1. the gas-phase dissociation AsH2(NH2) → AsH2 + NH2: B2GP-PLYP-D3(BJ)//ωB97X-D3(BJ) (remark: not checked against measurements) bond dissociation energy at 0 K 2.65 eV
2. gas-phase SiH$_3$(OAc) fragmenting into SiH$_2$(OAc) and atomic hydrogen: B2GP-PLYP-D3(BJ)//ωB97X-D3(BJ) (remark: not checked against measurements) bond dissociation energy at 0 K 3.89 eV
3. gas-phase dissociation SiHMe3 → SiHMe2 + CH3: ωB97M-V//ωB97X-D3(BJ) (remark: not checked against measurements) bond dissociation energy at 0 K 3.95 eV
4. gas-phase dissociation Ti(tBu)Cl3 → Ti(tBu)Cl2 + Cl: PBE0-D3(BJ)//ωB97X-D3(BJ) (remark: not checked against measurements) bond dissociation energy at 0 K 4.24 eV
5. gas-phase InF$_3$(C$_2$H$_4$) fragmenting into InF$_2$(C$_2$H$_4$) and atomic fluorine: ωB97M-V//ωB97X-D3(BJ) (remark: not checked against measurements) bond dissociation energy at 0 K 4.68 eV
6. gas-phase CF$_3$ fragmenting into CF$_2$ and atomic fluorine: CCSD(T)//ωB97X-D3(BJ) (remark: not checked against measurements) bond dissociation energy at 0 K 3.55 eV
7. the gas-phase dissociation CF3C≡CF → CF3 + C2F, parent molecule: tetrafluoropropyne: r2SCAN-D4//ωB97X-D3(BJ) (remark: not checked against measurements) bond dissociation energy at 0 K 5.05 eV
8. gas-phase dissociation iPr-fmd → (CH3)2CHNCH + NiPr, parent molecule: the neutral radical of the N,N'-diisopropylformamidinato ligand: r2SCAN-D4//ωB97X-D3(BJ) (remark: not checked against measurements) bond dissociation energy at 0 K 3.58 eV
9. gas-phase TaCl(OH) fragmenting into Ta(OH) and atomic chlorine: r2SCAN-D4//ωB97X-D3(BJ) (remark: not checked against measurements; a ground state's spin is unsure) bond dissociation energy at 0 K 5.55 eV
10. gas-phase dissociation iPr-amd → CH3CNCH(CH3)2 + NiPr, parent molecule: the neutral radical of the N,N'-diisopropylacetamidinato ligand: B2GP-PLYP-D3(BJ)//ωB97X-D3(BJ) (remark: not checked against measurements) bond dissociation energy at 0 K 3.32 eV
11. gas-phase monomerization of [LiF]2: PBE0-D3(BJ)//ωB97X-D3(BJ) (remark: not checked against measurements) bond dissociation energy at 0 K 2.58 eV
12. gas-phase PdOF fragmenting into PdO and atomic fluorine: CCSD(T)//ωB97X-D3(BJ) (remark: not checked against measurements) bond dissociation energy at 0 K 3.91 eV